First-principles data

PBEsol run on CaCo2P2 [I4/mmm], neutral phosphorus on the cobalt site (P_Co), 25 atoms per supercell finished: DOS near EF (about ±0.4 eV) = 0.593 states/eV per atom, spin polarization ratio near the Fermi energy = 2.16 %, largest atomic spin magnetic moment = 0.568 Bohr magnetons
r²SCAN+D3(BJ) run on 1T-titanium diselenide, arsenic on the selenium site (As_Se), 1/18 substitution finished: DOS near EF (about ±0.4 eV) = 0.237 states/eV per atom
PBE+D3(BJ) run on TaMoS3Se [P3m1] finished: DOS near EF (about ±0.4 eV) = 0.356 states/eV per atom
PBEsol run on Y3InP2N2 [P4/mmm] finished: DOS near EF (about ±0.4 eV) = 0.175 states/eV per atom
LDA (VWN) run on NbWS2Te2 [P-6m2], P substituting for S, 25% P finished: DOS near EF (about ±0.4 eV) = 0.685 states/eV per atom
WC run on Fe3Co2Ni [P4/mmm] finished: DOS near EF (about ±0.4 eV) = 1.027 states/eV per atom, spin polarization ratio near the Fermi energy = -68.62 %, largest atomic spin magnetic moment = 2.731 Bohr magnetons
PBEsol run on Li2Pd7Pt5Cd2 [I-42m] finished: DOS near EF (about ±0.4 eV) = 0.786 states/eV per atom, ΔH_mix relative to LiPt6Cd (P4/mmm) and LiPd6Cd (P4/mmm) = -11.74 meV atom⁻¹
PBE run on Hf2ZrTi3NiAl2 [Pm] finished: DOS near EF (about ±0.4 eV) = 1.037 states/eV per atom
PBE run on CoNiSi4 [R-3m], neutral silicon vacancy (V_Si) (4-fold site), 24 atoms per supercell finished: DOS near EF (about ±0.4 eV) = 0.322 states/eV per atom
rVV10 run on Au (gold), neutral oxygen interstitial (O_i), 27 atoms per supercell (remark: doubtful) finished: DOS near EF (about ±0.4 eV) = 0.249 states/eV per atom
RPBE run on Mg2Co [P6_222] finished: DOS near EF (about ±0.4 eV) = 0.588 states/eV per atom, spin polarization ratio near the Fermi energy = -25.74 %, largest atomic spin magnetic moment = 1.175 Bohr magnetons
PBEsol run on β-cobalt, substitutional manganese atom (Mn_Co), 1/27 substitution finished: DOS near EF (about ±0.4 eV) = 1.169 states/eV per atom, spin polarization ratio near the Fermi energy = -52.36 %, net magnetic moment of the simulation cell (spin only) = 45.48 Bohr magnetons, largest atomic spin magnetic moment = 2.699 Bohr magnetons
PBEsol run on Sr2TiReO6 [Fm-3m], lanthanum on the strontium site (La_Sr), 1/8 substitution finished: DOS near EF (about ±0.4 eV) = 0.371 states/eV per atom, spin polarization ratio near the Fermi energy = 8.80 %, net magnetic moment of the simulation cell (spin only) = 5.325 Bohr magnetons, largest atomic spin magnetic moment = 1.011 Bohr magnetons
LDA run on In (indium) [R-3m], neutral lattice vacancy (V_In), 27 atoms per supercell (remark: doubtful) finished: DOS near EF (about ±0.4 eV) = 0.468 states/eV per atom
PBEsol run on C14 ScFe2 [P6_3/mmc] finished: DOS near EF (about ±0.4 eV) = 0.951 states/eV per atom, spin polarization ratio near the Fermi energy = 2.89 %, largest atomic spin magnetic moment = 1.476 Bohr magnetons
PBE run on MgCd2Co3O6 [Cm] (remark: doubtful) finished: DOS near EF (about ±0.4 eV) = 0.518 states/eV per atom